DFT results

When Sn₅Ge₁₁ (space group Pm, monoclinic) is calculated with DFT (PBEsol), the V/N is 26.4 A^3/atom.
We ran r2SCAN+rVV10 on HfZrSn3S5Se5 (space group P3m1) and found that its computed band gap is 0.67 eV.
We ran DFT (LDA) on r-BN (space group R3m) and found that its formation energy per atom is -1.54 eV/atom. In experiments on it, the formation enthalpy is -247.6 kJ/mol (r-BN (rhombohedral), 298 K, derived from measured w-BN to r-BN transformation enthalpy, transformation enthalpy calorimetry).
We ran DFT (PBE) on the (100) surface of HfCoNiSi2 (space group I-4m2) (3.7 Å film) and found that its specific surface energy is 2.08 J/m².
When the neutral Vac_O defect in alpha-cristobalite SiO₂ (space group P4₁2₁2, tetragonal) (24-atom supercell, Si-rich conditions) is calculated with DFT (r2SCAN) (remark: doubtful: it includes the strain energy of another functional's geometry), the energy of formation is 1.05 eV.
We ran DFT (r2SCAN) on the In_Pd defect in beta-ZnPd (space group P4/mmm, tetragonal) (1 of 16 replaced) and found that its density of states within about 0.4 eV of the Fermi energy is 0.271 states/eV per atom.
When the neutral Vac_Co defect in CoNiSi₄ (space group R3̄m, rhombohedral) (24 atoms per supercell, pure elements as reference) is calculated with DFT (PBE) (remark: doubtful: it includes the strain energy of another functional's geometry), the energy of formation is 2.59 eV.
We ran HSE06@PBE on the (112̄0) face of Ca₂NBr (space group R3̄m, rhombohedral) (slab thickness = 7.3 Å) and found that its computed direct gap Eg,dir is 2.160 eV.
When a slab cut parallel to the (112̄0) plane of CdZn₃S₄ (thickness t ≈ 8 Å (ordered-cell indices), O substitution at the outermost S sites) is calculated with DFT (PBE), the computed band gap is 1.94 eV.
We ran DFT (PBE) on the (001) face of rock-salt InN (slab thickness = 7.1 Å) and found that its vacuum work function is 4.32 eV.
When TaWCo₆ (space group P6̄m2, hexagonal) ((0001) biaxial strain, ε∥ = +0.75%) is calculated with LAK, the density of states within about 0.4 eV of the Fermi energy is 0.745 states/eV per atom.
We ran DFT (r2SCAN) on the neutral Bᵢ defect in PtZn₂ (space group Fm3̄m, cubic) (cell size N_atoms = 24) and found that its displacement d_max of the most displaced host atom is 2.542 Å.